Task: estimate the B2GP-PLYP-D3(BJ)//ωB97X-D3(BJ) result for gaseous Ta(SH)3 (name: tris(sulfanyl)tantalum) (remark: not checked against measurements).
Answer: E(neutral) − E(anion) at the rearranged anion geometry 1.94 eV

Task: estimate the CCSD(T)//ωB97X-D3(BJ) result for gaseous RhOI (name: iodooxorhodium) (remark: not checked against measurements; probably a little low, as the bonds to iodine come out too short).
Answer: VDE of the anion 3.24 eV

Q: What does PBE0-D3(BJ)//ωB97X-D3(BJ) give for gaseous Fe(CO)3(PH3) (name: tricarbonyl(phosphine)iron) (remark: not checked against measurements; the double hybrid and the other functionals disagree)?
A: The VDE of the anion is 2.17 eV.

Q: What does PBE0-D3(BJ)//ωB97X-D3(BJ) give for gaseous W(O)Me2 (name: dimethyloxotungsten) (remark: not checked against measurements)?
A: The VDE of the anion is 0.99 eV.

Task: estimate the r2SCAN-D4//ωB97X-D3(BJ) result for gaseous CF3CHO (name: trifluoroacetaldehyde) (remark: not checked against measurements).
Answer: VDE of the anion 1.25 eV

Task: estimate the r2SCAN-D4//ωB97X-D3(BJ) result for gaseous LaCp (name: (cyclopentadienyl)lanthanum) (remark: not checked against measurements).
Answer: VDE of the anion 0.60 eV

Task: estimate the PBE0-D3(BJ)//ωB97X-D3(BJ) result for gaseous RhCp(CO) (name: carbonyl(cyclopentadienyl)rhodium) (remark: not checked against measurements).
Answer: VDE of the anion 1.77 eV

Q: What does r2SCAN-D4//ωB97X-D3(BJ) give for gaseous Rh(MeCp)(CO) (name: carbonyl(methylcyclopentadienyl)rhodium) (remark: not checked against measurements; lacks the spin-orbit correction)?
A: The VDE of the anion is 1.74 eV.

Q: What does ωB97M-V//ωB97X-D3(BJ) give for gaseous C2F5CH=CH2 (name: 3,3,4,4,4-pentafluoro-1-butene) (remark: not checked against measurements; the ion is at best metastable)?
A: The anion vertical detachment energy (anion greatly stretched) is 2.10 eV.

Q: What does r2SCAN-D4//ωB97X-D3(BJ) give for gaseous MoH2Cl4 (name: tetrachlorodihydridomolybdenum) (remark: not checked against measurements)?
A: The E(neutral) − E(anion) at the rearranged anion geometry is 2.86 eV.

Task: estimate the ωB97M-V//ωB97X-D3(BJ) result for gaseous Fe(acac)2 (name: bis(acetylacetonato)iron) (remark: not checked against measurements; spin-contaminated; not a one-electron transition, so may not be a spectrum's first strong band).
Answer: VDE of the anion 0.53 eV

Q: What does CCSD(T)//ωB97X-D3(BJ) give for gaseous C2F3Cl (name: chlorotrifluoroethylene) (remark: not checked against measurements)?
A: The VDE of the anion is 2.83 eV.

Q: What does PBE0-D3(BJ)//ωB97X-D3(BJ) give for gaseous FeO(OH) (name: hydroxooxoiron) (remark: not checked against measurements)?
A: The VDE of the anion is 2.13 eV.

Task: estimate the ωB97M-V//ωB97X-D3(BJ) result for gaseous SiH2=NH (name: silanimine) (remark: not checked against measurements).
Answer: VDE of the anion 1.10 eV

Task: estimate the PBE0-D3(BJ)//ωB97X-D3(BJ) result for gaseous CHF2CN (name: difluoroacetonitrile) (remark: not checked against measurements; the ion is at best metastable).
Answer: anion vertical detachment energy (anion greatly stretched) 2.61 eV

Q: What does PBE0-D3(BJ)//ωB97X-D3(BJ) give for gaseous NbI (name: niobium monoiodide) (remark: not checked against measurements; a ground state's spin is unsure; probably a little low, as the bonds to iodine come out too short)?
A: The VDE of the anion is 1.40 eV.

Task: estimate the CCSD(T)//ωB97X-D3(BJ) result for gaseous OsBr (name: osmium monobromide) (remark: not checked against measurements).
Answer: VDE of the anion 2.41 eV

Q: What does B2GP-PLYP-D3(BJ)//ωB97X-D3(BJ) give for gaseous H2O2 (name: hydrogen peroxide) (remark: not checked against measurements; an electronic state is unsure)?
A: The E(neutral) − E(anion) at the rearranged anion geometry is 3.05 eV.

Q: What does ωB97M-V//ωB97X-D3(BJ) give for gaseous Ti(NCO)4 (name: tetrakis(isocyanato)titanium) (remark: not checked against measurements; far from the other functionals)?
A: The VDE of the anion is 3.88 eV.

Q: What does r2SCAN-D4//ωB97X-D3(BJ) give for gaseous MoMe2 (name: dimethylmolybdenum) (remark: not checked against measurements; a ground state's spin is unsure; an electronic state is unsure)?
A: The VDE of the anion is 2.09 eV.

Task: estimate the CCSD(T)//ωB97X-D3(BJ) result for gaseous CHClI2 (name: chlorodiiodomethane) (remark: not checked against measurements; not a one-electron transition, so may not be a spectrum's first strong band).
Answer: E(neutral) − E(anion) at the optimised anion geometry (weakly bound fragments) 3.38 eV

Task: estimate the B2GP-PLYP-D3(BJ)//ωB97X-D3(BJ) result for gaseous ZrCp (name: (cyclopentadienyl)zirconium) (remark: not checked against measurements).
Answer: VDE of the anion 0.66 eV

Q: What does B2GP-PLYP-D3(BJ)//ωB97X-D3(BJ) give for gaseous ReF (name: rhenium monofluoride) (remark: not checked against measurements)?
A: The VDE of the anion is 1.76 eV.

Q: What does PBE0-D3(BJ)//ωB97X-D3(BJ) give for gaseous W(PF3) (name: (trifluorophosphine)tungsten) (remark: not checked against measurements; a ground state's spin is unsure; lacks the spin-orbit correction)?
A: The VDE of the anion is 1.98 eV.

Task: estimate the CCSD(T)//ωB97X-D3(BJ) result for gaseous MoSCl2 (name: dichlorosulfidomolybdenum) (remark: not checked against measurements; spin-contaminated).
Answer: VDE of the anion 2.58 eV

Task: estimate the PBE0-D3(BJ)//ωB97X-D3(BJ) result for gaseous SiF2(NH3) (name: amminedifluorosilicon) (remark: not checked against measurements; the ion is at best metastable).
Answer: E(neutral) − E(anion) at the optimised anion geometry (weakly bound fragments) 0.91 eV

Task: estimate the PBE0-D3(BJ)//ωB97X-D3(BJ) result for gaseous Ru(PF3)2 (name: bis(trifluorophosphine)ruthenium) (remark: not checked against measurements).
Answer: VDE of the anion 2.65 eV

Q: What does PBE0-D3(BJ)//ωB97X-D3(BJ) give for gaseous Zr(MeCp) (name: (methylcyclopentadienyl)zirconium) (remark: not checked against measurements)?
A: The VDE of the anion is 0.60 eV.

Task: estimate the PBE0-D3(BJ)//ωB97X-D3(BJ) result for gaseous HfCl(OMe)3 (name: chlorotrimethoxohafnium) (remark: not checked against measurements; the ion is at best metastable).
Answer: VDE of the anion 1.70 eV

Q: What does r2SCAN-D4//ωB97X-D3(BJ) give for gaseous Ru(CO)4(PMe3) (name: tetracarbonyl(trimethylphosphine)ruthenium) (remark: not checked against measurements; the ion is at best metastable)?
A: The VDE of the anion is 1.59 eV.

Task: estimate the B2GP-PLYP-D3(BJ)//ωB97X-D3(BJ) result for gaseous CoCl(OH) (name: chloro(hydroxo)cobalt) (remark: not checked against measurements; spin-contaminated; an electronic state is unsure).
Answer: VDE of the anion 1.94 eV

Task: estimate the r2SCAN-D4//ωB97X-D3(BJ) result for gaseous Co(CO)(NO)(SMe2) (name: carbonyl(dimethyl sulfide)(nitrosyl)cobalt) (remark: not checked against measurements; not a one-electron transition, so may not be a spectrum's first strong band).
Answer: VDE of the anion 1.10 eV